First-principles data

Compound & Symmetry & System & Functional & Remark & Result \\
\hline
low quartz (silica) & - & aluminum-carbon pair ($\mathrm{Al_{Si}}$–$\mathrm{C_{Si}}$), charge -1, C1 symmetry, local vibrational mode: the 3rd highest of 5, in a phonon gap & HSE06 at r2SCAN's lattice & its lab check passed, but had no case like this & harmonic vibrational wavenumber 1010 cm-1 \\
gas-phase dissociative ionization e⁻ + NHEt → NEt⁺ (rearranged) + H + 2 e⁻ & - & parent molecule: ethylaminyl radical & r2SCAN-D4//ωB97X-D3(BJ) & not checked against measurements & thermodynamic threshold energy at 0 K 10.42 eV \\
Al(N(CH3)2)2Cl adsorbed on Al/Ni-terminated NiAl(110) & - & - & optB88-vdW//rev-vdW-DF2 & the same calculation in rev-vdW-DF2 missed its lab check & energy of adsorption (negative = exothermic) -2.78 eV; reaction energy of formation from solid aluminum and the gases CH$_4$, NH$_3$, HCl and H$_2$ -0.92 eV \\
gaseous NFCl & - & name: chlorofluoronitrogen & PBE0-D3(BJ)//ωB97X-D3(BJ) & not checked against measurements; a ground state's spin is unsure & adiabatic electron affinity for forming the anion as weakly bound fragments 1.59 eV; VDE (anion optimizes to a loose complex of fragments) 3.56 eV \\
clean Ru(0001) surface & - & one impact of a neutral 25 eV H atom, incident along the normal, aimed at a point 0.1 Å from the highest Ru atom, on a line that passes 0.10 Å from Ru at the top and 1.48 Å from Ru 2.0 Å below the top, slab at 0 K & r2SCAN molecular dynamics & not checked against measurements; the pseudopotentials make the closest collision's repulsion too high; one trajectory, not a mean; leaves out the loss to the electrons, which may be larger & θ$_{out}$ of reflected H w.r.t. the surface normal 19 deg; scattering angle θ of reflected hydrogen (from the direction of incidence) 161 deg \\
gas-phase reaction Pt(MeCp)Me3 + H2 → PtHMe3 + MeCpH & - & - & transition-state theory on PBE0-D3(BJ) & not checked against measurements; the saddle lies below the separated products; a species has a lower, rearranged form; oxidative addition wasn't searched & log10 k$_{eff}$ (s⁻¹) per molecule at 100 Pa co-reactant pressure and 200 °C -11.8; log10 k$_{eff}$ (s⁻¹) per molecule at 100 Pa co-reactant pressure and 300 °C -9.1; log10 k$_{eff}$ (s⁻¹) per molecule at 100 Pa co-reactant pressure and 400 °C -7.2 \\
IrH* + H* -> Ir* + H$_2$* on iridium(111) & - & - & RPBE//rev-vdW-DF2 & this method puts whole depositions too far uphill & ΔE$_{rxn}$ (species adsorbed separately) 0.89 eV \\
hexagonal Be (beryllium) & #194 & cleavage on the (11-20) plane, cut between atomic planes 1.13 Å apart & RPBE on rescaled r2SCAN geometries & not checked against measurements & relaxed W$_{sep}$ (1×1 cell, total for the two surfaces) 3.99 J m-2; unrelaxed cleavage energy (total for both faces) 4.14 J m-2; critical stress σ$_c$ for rigid cleavage, estimated at the r²SCAN peak-stress opening 31.8 GPa \\